Calculated properties

1. FePtSb2Ti2 (I-42d, No. 122): HISS calculated band gap 1.68 eV
2. LaH3 (P63/mmc): DD-r2SCANH calculated band gap 1.60 eV; vs measured: LaH3 (Fm-3m): optical gap 1.87 eV
3. MgNiSn2(100) surface (Cmmm, No. 65), 11.5 Å thick film: HSE06 calculated band gap 0.00 eV
4. ordered AlAs0.6Sb0.4(11-20) surface (R3m, No. 160), 6.2 Å thick film: HSE06 calculated band gap 0.71 eV
5. Rh2Ni3 (Immm), (001) surface, 6.4 Å film: SOGGA calculated band gap 0.00 eV
6. CaYPt4In2 (P-6m2), (11-20) surface, 6.8 Å film: HSE06 calculated band gap 0.00 eV
7. ordered MgSe0.5Te0.5(110) surface (P4/mmm, No. 123), 11.4 Å thick film: HSE06 calculated band gap 1.89 eV
8. Er3GaO (Pm-3m): HSE06 calculated band gap 0.00 eV
9. Ni4Sn6Y(100) surface (I-42m, No. 121), 10.1 Å thick film: HSE06 calculated band gap 0.00 eV
10. S2Se3TeZr3 (Cm, No. 8), two-dimensional crystal, 1L nanosheet: HSE06+D3 calculated band gap 0.66 eV
11. C2HfTa(110) surface (P4/nmm, No. 129), 9.0 Å thick film: r2SCAN calculated band gap 0.00 eV
12. CaGa2Ni(110) surface (Cmcm, No. 63), 3.7 Å thick film: r2SCAN+SOC calculated band gap 0.00 eV
13. Re6SiTa3V2 (Cmmm, No. 65): LDA (VWN) calculated band gap 0.00 eV
14. ordered Mg0.5Cd0.5Te(010) surface (Cm, No. 8), 11.4 Å thick film: HSE06 calculated band gap 2.67 eV
15. IrTa2W2 (I4/mmm, No. 139): HSEsol+SOC calculated band gap 0.00 eV
16. BrCl5Cs2Ge(100) surface (I4mm, No. 107), 7.3 Å thick film: LDA calculated band gap 2.13 eV
17. Sc3AlGe2Se2 (I4/mmm): PBEsol calculated band gap 0.00 eV
18. CdSbO2Cl (P21/m), (010) surface, 8.0 Å film: PBEsol calculated band gap 2.46 eV
19. Ir3PdYb2 (R-3m, No. 166): HSE06 (remark: 4f levels left out) calculated band gap 0.00 eV
20. HfNb3Rh12 (Im-3m, No. 229): PBEsol+DMFT calculated band gap 0.00 eV
21. PbCl2-type Cl2Eu(010) surface, 6.6 Å thick film: HSE03 calculated band gap 3.10 eV
22. ScMo2AlIn3 (Fmm2): HSE06 calculated band gap 0.00 eV
23. CdI2 (P-3m1, No. 164), two-dimensional crystal, 2 monolayers: HSE03 calculated band gap 3.17 eV; vs measured: bulk CdI2 (phase not stated): band gap 3.1 eV (bulk)
24. GaInS2Se (Cmc21, No. 36), two-dimensional crystal, 1L nanosheet: HSE06+D3 calculated band gap 3.01 eV
25. C3NbRu2Ta (P-1, No. 2): HSEsol calculated band gap 0.00 eV
26. Hg3S2Se (Cc, No. 9): HISS calculated band gap 0.54 eV
27. CrPTi (P-62m, No. 189): HSE06 calculated band gap 0.00 eV
28. D024 Pd3Ti: r2SCAN+SOC calculated band gap 0.00 eV
29. AgAu4Mn(101) surface (P4/mmm, No. 123), 9.4 Å thick film: HSEsol (remark: not the ground state) calculated band gap 0.00 eV
30. CaCo2Si2 (I4/mmm), (100) surface, 7.7 Å film: PBEsol calculated band gap 0.00 eV
31. InN3ScY (Pmmn, No. 59): PBEsol calculated band gap 1.12 eV
32. CaN2Zr (Imma, No. 74): HSE03+SOC calculated band gap 0.00 eV